{"formula": "hexagonal ErCsS2", "sg": "P63/mmc", "case": "interstitial Cs diffusion, ion charge: 1, path: the easiest", "xc": "r²SCAN+rVV10 on a learned potential's paths", "diffusion energy barrier [eV]": 0.17}
{"formula": "eta-Mn3N2", "sg": "I4/mmm", "xc": "DFT-r2SCAN", "magnetic moment [μB/atom]": 0.0}
{"formula": "monoclinic AuCuSe4", "sg": "P21/m", "case": "(001) slab, terminated by Se over Cu, from the bulk band edges", "xc": "DFT-r2SCAN", "ionization potential [eV]": 5.0}
{"formula": "orthorhombic CuSbSe", "sg": "Pnma", "case": "(001) slab, terminated by SbSe over Cu", "xc": "DFT-r2SCAN", "surface formation energy [J m-2]": 0.5}
{"formula": "monoclinic In5AuTe8", "sg": "C2", "case": "(001) slab, terminated by InTe2 over Te, from the bulk band edges", "xc": "r²SCAN+rVV10", "ionization potential [eV]": 4.8}
{"formula": "CuPt-ordered Ga0.5Al0.5As", "case": "O atom occupying an As lattice site, Wyckoff 3a (0, 0, 0.12), at the chemical potential limit that most favors the defect", "xc": "r²SCAN with HSE06 band edges", "remark": "further charges may be stable", "ΔE_f(q = +1) with the Fermi energy at the VBM [eV]": 1.80, "ΔE_f(q = 0) with the Fermi energy at the VBM [eV]": 2.94, "ΔE_f(q = -1) with the Fermi energy at the VBM [eV]": 4.01}
{"formula": "monoclinic MnLiI4", "sg": "P2/m", "xc": "r²SCAN+U+rVV10", "magnetization [T]": 0.24, "electron spin polarisation at ε_F [%]": 93}
{"formula": "monoclinic Al2Ca3As4", "sg": "C2/c", "case": "As vacancy defect, 8f position, fractional coordinates 0.15, 0.09, 0.94, synthesis conditions most favouring the defect", "xc": "r²SCAN with HSE06 band edges", "remark": "further charges may be stable", "energy of defect formation with the Fermi level at the gap centre [eV]": 1.87}
{"formula": "w-AlN", "case": "C atom occupying a N lattice site paired with an Y atom occupying an Al lattice site", "xc": "PBE0", "(3+/0) level relative to the valence band maximum [eV]": 1.00, "(0/-) level relative to the valence band maximum [eV]": 2.86}
{"formula": "monoclinic Bi4CaO9", "sg": "P2/c", "case": "H interstitial, μ_i fixed by the host's decomposition phases", "xc": "r²SCAN with HSE06 band edges", "remark": "further charges may be stable", "energy of defect formation with the Fermi level at the gap centre [eV]": 0.12}
{"formula": "tetragonal GaAgSiS4", "sg": "I-4", "case": "Al atom occupying a Si lattice site, under the most favorable growth conditions for the defect", "xc": "r²SCAN with HSE06 band edges", "remark": "further charges may be stable", "energy of defect formation with the Fermi level at the gap centre [eV]": -0.11}
{"formula": "orthorhombic CuCsS4", "sg": "P212121", "case": "Cl atom occupying a S lattice site, Wyckoff 4a (0.18, 0.9, 0.1), at the chemical potential limit that most favors the defect", "xc": "r²SCAN+rVV10 with HSE06 band edges", "ΔE_f(q = +1) with the Fermi energy at the VBM [eV]": 0.65, "ΔE_f(q = 0) with the Fermi energy at the VBM [eV]": 1.39, "ΔE_f(q = -1) with the Fermi energy at the VBM [eV]": 2.79}